| Formula | Space group | Case | experiment | Functional | Result |
|---|---|---|---|---|---|
| NaCuMnTe<sub>2</sub> (sodium copper manganese telluride) | P3m1, trigonal | - | - | HSE06 | lattice constant a 4.436 Å; unit-cell parameter c 7.737 Å; volumetric mass density 4.996 g/cm^3; nearest-neighbor distance averaged over all atoms 2.795 Å; average distance d<sub>avg</sub> from Te to the 4 nearest atoms 2.743 Å |
| Nb<sub>6</sub>GaPt intermetallic | Pm-3, cubic | - | - | r²SCAN | lattice constant a 5.165 Å; volumetric mass density 9.909 g/cm^3; nearest-neighbor distance averaged over all atoms 2.632 Å; average distance d<sub>avg</sub> from Nb to the 14 nearest atoms 3.001 Å |
| CsTmO2 | R-3m | - | - | PBEsol | lattice constant a 3.481 Å; unit-cell parameter c 20.16 Å; volumetric mass density 7.861 g/cm^3; nearest-neighbor distance averaged over all atoms 2.474 Å; average distance d<sub>avg</sub> from Tm to the 6 nearest atoms 2.290 Å |
| Zr<sub>4</sub>Mn intermetallic | I4/m, tetragonal | - | - | r²SCAN | lattice constant a 7.904 Å; unit-cell parameter c 3.276 Å; volumetric mass density 6.812 g/cm^3; nearest-neighbor distance averaged over all atoms 2.753 Å; average distance d<sub>avg</sub> from Mn to the 8 nearest atoms 2.753 Å |
| L21 Co<sub>2</sub>FeGe | - | - | a = 5.738 Å (Heusler) | r²SCAN | lattice constant a 5.703 Å; volumetric mass density 8.822 g/cm^3; nearest-neighbor distance averaged over all atoms 2.469 Å; average distance d<sub>avg</sub> from Co to the 8 nearest atoms 2.469 Å |
| LaCmCl<sub>6</sub> | P-6, hexagonal | - | - | PBEsol | lattice constant a 7.371 Å; unit-cell parameter c 4.222 Å; volumetric mass density 5.004 g/cm^3; nearest-neighbor distance averaged over all atoms 2.865 Å; average distance d<sub>avg</sub> from Cl to the 3 nearest atoms 2.884 Å |
| Hf<sub>2</sub>GaC (hafnium gallium carbide) | R-3m, rhombohedral | - | - | r²SCAN | lattice constant a 3.278 Å; unit-cell parameter c 20.80 Å; volumetric mass density 11.30 g/cm^3; nearest-neighbor distance averaged over all atoms 2.429 Å; average distance d<sub>avg</sub> from Ga to the 12 nearest atoms 3.096 Å |
| FeRuP2 | Imm2 | - | - | PBEsol | lattice constant a 3.111 Å; unit-cell edge length b 4.881 Å; unit-cell parameter c 6.534 Å; volumetric mass density 7.327 g/cm^3; nearest-neighbor distance averaged over all atoms 2.298 Å; average distance d<sub>avg</sub> from P to the 8 nearest atoms 2.372 Å |
| InSb<sub>2</sub>Se | - | free-standing 2D crystal, bilayer, 0° twist, Sb atop In | - | r2SCAN+D3(BJ) | lattice constant a 4.055 Å; nearest-neighbor distance averaged over all atoms 2.779 Å; distance between the outermost atomic planes 13.37 Å; center-to-center interlayer distance 8.107 Å |
| Cs<sub>3</sub>Cu<sub>2</sub>I (cesium copper iodide) | P4/mmm, tetragonal | - | - | r²SCAN | lattice constant a 4.587 Å; unit-cell parameter c 12.44 Å; volumetric mass density 4.141 g/cm^3; nearest-neighbor distance averaged over all atoms 3.377 Å; mean shortest distance from Cu to any other atom 2.488 Å |
| Y<sub>2</sub>BiO<sub>2</sub> (yttrium bismuth oxide) | I4/mmm, tetragonal | - | a = 3.873, c = 13.25 Å (ThCr2Si2 type, polycrystal, as-synthesized sample A, powder XRD Rietveld) | r²SCAN | lattice constant a 3.869 Å; unit-cell parameter c 13.48 Å; volumetric mass density 6.892 g/cm^3; nearest-neighbor distance averaged over all atoms 2.491 Å; average distance d<sub>avg</sub> from Y to the 4 nearest atoms 2.225 Å |
| Gd<sub>2</sub>NiZn<sub>3</sub> intermetallic | Pmm2, orthorhombic | - | - | PBEsol | lattice constant a 3.471 Å; unit-cell edge length b 4.343 Å; unit-cell parameter c 7.510 Å; volumetric mass density 8.351 g/cm^3; nearest-neighbor distance averaged over all atoms 2.636 Å; average distance d<sub>avg</sub> from Gd to the 14 nearest atoms 3.111 Å |
| SrH<sub>2</sub>S<sub>2</sub> | - | free-standing 2D crystal, 2L, θ = 180°, H atop H | - | HSE06+D3 | lattice constant a 4.653 Å; distance between the outermost atomic planes 12.91 Å; center-to-center interlayer distance 7.525 Å |
| Ba<sub>2</sub>MgCu<sub>3</sub>Sb<sub>4</sub> (barium magnesium copper antimonide) | P-4m2, tetragonal | - | - | PBEsol | lattice constant a 4.683 Å; unit-cell parameter c 11.00 Å; volumetric mass density 6.724 g/cm^3; nearest-neighbor distance averaged over all atoms 2.855 Å; average distance d<sub>avg</sub> from Sb to the 4 nearest atoms 2.727 Å |
| Y<sub>2</sub>PtAl intermetallic | Amm2, orthorhombic | - | - | r²SCAN | lattice constant a 4.329 Å; unit-cell edge length b 3.962 Å; unit-cell parameter c 10.94 Å; volumetric mass density 7.075 g/cm^3; nearest-neighbor distance averaged over all atoms 2.846 Å; average distance d<sub>avg</sub> from Pt to the 2 nearest atoms 2.645 Å |
| Eu4As2O | I4/mmm | - | a = 4.792, c = 16.193 Å (X-ray diffraction) | PBEsol | lattice constant a 4.653 Å; unit-cell parameter c 15.64 Å; volumetric mass density 7.588 g/cm^3; nearest-neighbor distance averaged over all atoms 2.628 Å; mean shortest distance from Eu to any other atom 2.514 Å |